Simulation summary

According to PET-OMat-S (machine-learned potential), PbIrScMg (#216) (remark: without LO-TO splitting) has a highest zone-center phonon frequency of 266 cm-1.